Computed values

wurtzite GaN with Mg on 4.17% of the cation sites and O on 4.17% of the anion sites, stress-free, one quasi-random Ga46Mg2N46O2 cell, lowest unconstrained path found for polarization reversal in 48 formula units by GGA-PBEsol (remark: not checked against measurements) => energy barrier for polarization reversal 106.6 meV per formula unit
HfO2 (polar orthorhombic Pca2₁) doped with Sr on 6.25% of the cation sublattice and charge-balanced by vacancies on 3.12% of O sites, zero pressure, single Hf30Sr2O62 SQS realization, uniform (no nucleation or domain walls) switching through the tetragonal phase by HSE06 on r2SCAN+rVV10 geometries (remark: not checked against measurements; the tetragonal structure is distorted) => energy barrier for polarization reversal 62.7 meV per formula unit
ZrO2 (polar orthorhombic Pca2₁) doped with B on 6.25% of the cation sublattice and charge-balanced by vacancies on 1.56% of O sites, unstressed, one Zr30B2O63 SQS, uniform polarization inversion, SA-type oxygen displacement across the cation planes, Pbcm structure on the path by HSE06 on r2SCAN+rVV10 geometries (remark: not checked against measurements) => energy barrier for polarization reversal 132.7 meV per formula unit
ZrO2 (polar orthorhombic Pca2₁) doped with Sc on 6.25% of the cation sublattice and charge-balanced by vacancies on 1.56% of O sites, (111) film, -2% biaxial strain, Zr30Sc2O63 SQS cell, homogeneous polarization switching with polar and spacer layers interchanged by r²SCAN (remark: not checked against measurements) => energy barrier for polarization reversal 35.9 meV per formula unit, relative energy of the reversed state (initial state = 0, dopants not redistributed) 17.9 meV per formula unit, half of the polarisation reversal 2P_s along the c-axis 52.6 μC cm⁻²
(Zn, Zr)-codoped w-GaN with Zn on 8.33% and Zr on 8.33% of cation sites, zero stress, single Ga40Zn4Zr4N48 SQS, homogeneous polarization switching via the nonpolar h-BN-like phase by HSE06 on r2SCAN+rVV10 geometries (remark: not checked against measurements) => energy barrier for polarization reversal 361.8 meV per formula unit
wurtzite Al0.83Sc0.17N with 12.5% Lu on the cation sublattice, zero stress, single Al34Sc8Lu6N48 SQS, homogeneous polarization switching via the nonpolar h-BN-like phase by HSE06 on r2SCAN+rVV10 geometries (remark: not checked against measurements) => energy barrier for polarization reversal 125.8 meV per formula unit
Ca,Mo-codoped polar orthorhombic HfO2 (Pca2₁) with 6.25% Ca and 6.25% Mo on the cation sites, 0 GPa, one Hf28Ca2Mo2O64 quasirandom supercell, lowest of the unconstrained ferroelectric switching paths found, 32 formula units by DFT-LDA (remark: not checked against measurements; the saddle is unconfirmed) => energy barrier for polarization reversal 32.6 meV per formula unit
polar orthorhombic (Pca21) HfO2 with Sc on 6.25% of the cation sites and Ta on 6.25% of the cation sites, stress-free, one quasi-random Hf28Sc2Ta2O64 cell, uniform polarization reversal with oxygen crossing the cation planes, through Pbcm by HSE06 on r2SCAN+rVV10 geometries (remark: not checked against measurements) => energy barrier for polarization reversal 190.9 meV per formula unit